- neutral Be atom interacting with a neutral Kr atom in vacuum, lowest electronic state found, relative to the separated-atom limit: scalar-relativistic MP2 (remark: not checked against measurements) interaction energy (0.1 Å apart) 10008.6 eV, interaction energy (0.125 Å apart) 6931.6 eV, interaction energy (0.15 Å apart) 5010.5 eV, interaction energy (0.2 Å apart) 2873.6 eV, interaction energy (0.25 Å apart) 1825.2 eV, interaction energy (0.3 Å apart) 1254.2 eV
- neutral P atom interacting with a neutral Cu atom in vacuum, lowest electronic state found, relative to the separated-atom limit: scalar-relativistic MP2 (remark: not checked against measurements) interaction energy (0.2 Å apart) 8294.3 eV, interaction energy (0.25 Å apart) 5200.4 eV, interaction energy (0.3 Å apart) 3399.5 eV, interaction energy (0.35 Å apart) 2291.5 eV, interaction energy (0.4 Å apart) 1587.5 eV, interaction energy (0.45 Å apart) 1136.5 eV